Simulation summary

Within r2SCAN meta-GGA, amorphous Ni$_{46}$Ti$_{54}$ (remark: a learned potential made the glass; some cells are partly ordered) is found to have a phonon heat capacity C$_v$(500 K) in the harmonic approximation of 0.459 J g⁻¹ K⁻¹ and a phonon heat capacity C$_v$(600 K) in the harmonic approximation of 0.463 J g⁻¹ K⁻¹.